We ran WC on SrPb$_3$Te$_4$ [Pm$\bar{3}$m, No. 221] (remark: doubtful: it includes the strain energy of another functional's geometry) and found that its mixing enthalpy with respect to Fm$\bar{3}$m SrTe and Fm$\bar{3}$m PbTe is 10.35 meV per atom.